Calculations on AgAlSiTe4 (I-4) with DFT (r2SCAN) yield a theoretical Eg of 1.50 eV. With DFT-LDA, we obtain for RuNi2Al3 (P-3m1) (+1.5% biaxial strain in the (11-20) plane, other dimensions held) a theoretical Eg of 0.00 eV. With DFT (r2SCAN), we obtain for LuF3 (Pmmn) a theoretical Eg of 7.16 eV. With hybrid DFT (HSE06), we obtain for Cs4Mg2Cd2Sb3As (Fmm2) (at 1.5 GPa) a theoretical Eg of 0.84 eV. With PBEsol+DMFT, we obtain for Ba6Mo2N6O (R-3) a theoretical Eg of 0.81 eV. With hybrid DFT (HSE06), we obtain for Ti3TaSn2 (P-3m1) a theoretical Eg of 0.00 eV. Calculations on ordered Ta0.5Nb0.5Mo (Pmmm) (-1% biaxial strain in the (010) plane) with SOGGA yield a theoretical Eg of 0.00 eV. Calculations on SrMoPO2 (P4/mmm) (at 12 GPa) with revTPSS yield a theoretical Eg of 0.00 eV.